Computed values

rev-vdW-DF2 run on Nb1 S8 Se2 Sn4 in P3m1, [11-20]–[0001] shear strain: +1.5% finished: density of states within about 0.4 eV of the Fermi level = 0.180 states/eV per atom, energy relative to the unstrained cell = 0.183 meV/atom, shear stress = 0.168 GPa
PBEsol run on Al1 In1 Zr4 in Cm finished: density of states within about 0.4 eV of the Fermi level = 0.964 states/eV per atom, energy relative to the P-6m2 order = -4.836 meV/atom